Calculated properties

Formula, Symmetry, Method, Result, measured
Cr3NiB3, Cmcm, r²SCAN, net spin moment 0.00 μB/atom, -
Sc2CuGa3, Fmmm, r²SCAN, absorption cross section per unit volume of a small sphere in water from 400 to 700 nm 15 μm²/μm³; absorption cross section per unit volume of a small sphere in water from 700 to 1350 nm 6.5 μm²/μm³, -
NaAg2SeCl8, P2/m, r2SCAN+rVV10, dNN(Se–Cl) 2.40 Å; dNN(Ag–Cl) 2.50 Å; dNN(Na–Cl) 2.66 Å, -
C38H32Cl4Si2, P-1, r2SCAN+rVV10 shifted to the HSE06 gap, index of refraction at 26° to the a-axis for a wavelength of 589 nm 1.64; principal refractive index at 589 nm (14° from b) 1.84; index of refraction at 589 nm for light polarized perpendicular to the ab-plane 1.98, -
CdIn2Cl2F2, C2/m, r2SCAN+rVV10, E_above_hull 31 meV/atom; cohesive energy 3.24 eV/atom; crystallographic density Dx 4.70 g/cm^3, -
Ag3Cr3TiS8, Cm, HSE, computed minimum vertical gap between the valence and conduction bands 1.56 eV, -
La2CuAg3Al4, P-4m2, r²SCAN, elastic constant C11 140 GPa; elastic constant C12 42.9 GPa; elastic constant C13 70.3 GPa; elastic constant C33 110 GPa; elastic constant C44 36.6 GPa; elastic constant C66 27.9 GPa, -
CsRbAsP2, Fmmm, r2SCAN+rVV10 shifted to the HSE06 gap, index of refraction for a-polarized light (589 nm) 2.23; refractive index nb at 589 nm 2.09; index of refraction along c at a wavelength of 589 nm 4.35, -
Ba3Sr3Mo2N8, P212121, r2SCAN shifted to the HSE06 gap, direct absorption edge (α = 1 μm⁻¹) 3.19 eV; computed optical absorption onset relative to Eg 0.06 eV; direct absorption edge (α = 10 μm⁻¹) 3.48 eV; direct contribution to the absorption coefficient at 589 nm 0.00 per μm; theoretical maximum power conversion efficiency of a 0.5 μm thick solar cell from direct absorption 2.9 %, -
HoPdIn, P-62m, r²SCAN, cell volume per atom 21.4 Å3/atom, -
MgHgSnS4, Imma, r²SCAN, average Bader volume of Mg 5.6 Å3; average Bader volume of Hg 25.0 Å3; average Bader volume of Sn 15.0 Å3; average Bader volume of S 27.8 Å3, -
C6H12MgO14P2, P-1, r2SCAN+rVV10, bulk elastic modulus 28 GPa, -
wurtzite GaSb, -, r2SCAN+rVV10, B/G ratio 1.60; speed of sound (longitudinal) 4.27 km/s; shear-wave speed cs 2.49 km/s; average sound speed v_avg 2.77 km/s; Debye temperature 270 K; theoretical minimum κL 0.55 W m⁻¹ K⁻¹, "GaSb (F-43m): longitudinal speed of sound = 4.3 km/s, transverse speed of sound = 2.52 km/s; GaSb (zincblende, F-43m): Debye temperature = 266 K (300 K)"
RbSrVSe4, P21/m, r2SCAN+rVV10, principal EFG component Vzz at the Rb site 1.56 ×10²¹ V/m²; (Vxx − Vyy)/Vzz at the Rb site 0.02; magnitude of the Rb quadrupole coupling constant 5.03 MHz; highest pure quadrupole resonance frequency of rubidium 2.51 MHz; principal EFG component Vzz at the Sr site 3.75 ×10²¹ V/m²; (Vxx − Vyy)/Vzz at the Sr site 0.71, -
YZnAsO, R-3m, r²SCAN, number of electrons in occupied 4p states per As atom 4.5; barycentre of the filled part of the As 4p band referenced to the valence band edge Ev -3.12 eV; number of electrons in occupied 2p states per O atom 4.9; barycentre of the filled part of the O 2p band referenced to the valence band edge Ev -4.75 eV, -
La2ZnSn2, C2/m, r²SCAN, ⟨q_Bader⟩(La) 1.36 e; ⟨q_Bader⟩(Zn) -0.58 e; ⟨q_Bader⟩(Sn) -1.07 e, -
Fe2PdAu, P4/mmm, r²SCAN, Im ε_inter at ħω = 0.5 eV 81; Im ε_inter at ħω = 0.75 eV 43; Im ε_inter at ħω = 1 eV 39; Im ε_inter at ħω = 1.25 eV 30; Im ε_inter at ħω = 1.5 eV 25; Im ε_inter at ħω = 2 eV 16, -
TbMnGe, Pnma, r²SCAN, ⟨q_Bader⟩(Tb) 1.42 e; ⟨q_Bader⟩(Mn) 0.23 e; ⟨q_Bader⟩(Ge) -1.65 e, -
C4H7NO6, P21/c, r2SCAN+rVV10, dNN(H–O) 1.02 Å; dNN(H–N) 1.03 Å; dNN(C–H) 1.09 Å; dNN(C–O) 1.22 Å, -
Ba2SrIn2, C2/m, r²SCAN, ε1 at 633 nm -1.9; imaginary part of the relative permittivity at 633 nm 13, -
CrTiF6, I4/mmm, r2SCAN+SOC, magnetocrystalline anisotropy coefficient 0.62 MJ/m³; MAE 0.48 meV per magnetic atom, -
NaFeCl3, P21/m, r2SCAN+U+rVV10 shifted to the HSE06 gap, n(589 nm) at 34° from c 1.75; refractive index nb at 589 nm 1.79; index of refraction at 47° to the a-axis for a wavelength of 589 nm 1.82, -
Ce6Pd13Cd4, Im-3m, r²SCAN, Ce 5d PDOS at EF (states/eV/Ce atom) 0.47; Ce 4f PDOS at EF (states/eV/Ce atom) 0.57; Pd 4d PDOS at EF (states/eV/Pd atom) 0.077; Cd 4d PDOS at EF (states/eV/Cd atom) 0.005, -
La3Bi2Sb, Immm, r2SCAN+rVV10, magnitude of the Sb quadrupole coupling constant 9.15 MHz; highest pure quadrupole resonance frequency of antimony 2.67 MHz, -